DFT results

According to DFT-r2SCAN, LaO3Y [Ibca] has a first moment of the normalized lanthanum partial phonon density of states of 143 cm-1, a first moment of the normalized yttrium partial phonon density of states of 189 cm-1 and a first moment of the normalized oxygen partial phonon density of states of 361 cm-1.

At the DFT-r2SCAN level, CrCuHfS4 [Imma] (at a temperature of 600 K) shows an a-axis lattice thermal conductivity of a single 100 nm grain of 2.2 W/mK, a κL along b in a single 100 nm grain of 2.2 W/mK and a phonon thermal conductivity in the c direction inside one 100 nm grain of 1.4 W/mK.